formula	space group	case	method	remark	DOS within ~0.4 eV of E<sub>F</sub> [states/eV per atom]
Y4CuSn8	Pmm2	Lu substituting for Y (site 2 of 4), 1 in 8	GGA-PBEsol	doubtful	0.367